Formula	Space group	Method	Computed band-gap energy [eV]
Co<sub>4</sub>Ni<sub>5</sub>V	No. 123	DFT-PBEsol	0.00